PBEsol on r2SCAN geometries run on an extra Sn atom in amorphous WN, relaxed from the largest voids, mean over sites (remark: the same calculation in r2SCAN missed its lab check; a learned potential made the glass; other atoms move most in some hops; an estimate, as the glass settled further at some sites; the glass settled further at some sites; single hops understate the barrier to diffusion) finished: E_sol(TS) of the lowest-barrier hop, ref. bulk Sn = 3.30 eV
RPBE on r2SCAN geometries run on Zr interstitial in a-Pd80Si20, relaxed from the largest voids, site-averaged (remark: not checked against measurements; a learned potential made the glass; other atoms move most in some hops) finished: E_sol(TS) of the lowest-barrier hop, ref. bulk Zr = -0.58 eV
PBEsol on r2SCAN geometries run on an extra Zn atom in amorphous Ru50Ta50, relaxed from the largest voids, mean over sites (remark: not checked against measurements; a learned potential made the glass; some hops end in hardly any well) finished: E_sol(TS) of the lowest-barrier hop, ref. bulk Zn = 1.53 eV
DFT (r2SCAN) run on Sb interstitial in a-Ru80P20, relaxed from the largest voids, site-averaged (remark: not checked against measurements; a learned potential made the glass; other atoms move most in some hops) finished: E_sol(TS) of the lowest-barrier hop, ref. bulk Sb = 2.47 eV
PBEsol on r2SCAN geometries run on an extra Cu atom in amorphous NbN, relaxed from the largest voids, mean over sites (remark: the same calculation in r2SCAN missed its lab check; a learned potential made the glass; an estimate, as the glass settled further at some sites; the glass settled further at some sites; single hops understate the barrier to diffusion) finished: E_sol(TS) of the lowest-barrier hop, ref. bulk Cu = 2.66 eV
DFT (r2SCAN) run on V interstitial in a-TaC, relaxed from the largest voids, site-averaged (remark: this method missed its lab check; a learned potential made the glass; an estimate, as the glass settled further at some sites; the glass settled further at some sites; single hops understate the barrier to diffusion) finished: E_sol(TS) of the lowest-barrier hop, ref. bulk V = 0.50 eV
RPBE on r2SCAN geometries run on Ge interstitial in a-Ir45Ta55, relaxed from the largest voids, site-averaged (remark: not checked against measurements; a learned potential made the glass; some hops end in hardly any well) finished: E_sol(TS) of the lowest-barrier hop, ref. bulk Ge = 1.06 eV
RPBE on r2SCAN geometries run on Sn interstitial in a-W2C, relaxed from the largest voids, site-averaged (remark: the same calculation in r2SCAN missed its lab check; a learned potential made the glass; an estimate, as the glass settled further at some sites; single hops understate the barrier to diffusion) finished: E_sol(TS) of the lowest-barrier hop, ref. bulk Sn = 5.50 eV